DFT (PBE) run on BaSrHf2O6 [P4/mmm] finished: length of lattice vector a = 4.170 angstrom, unit-cell parameter c = 8.339 angstrom, crystallographic density D_x = 7.764 g/cc, ⟨d_NN⟩ = 2.248 angstrom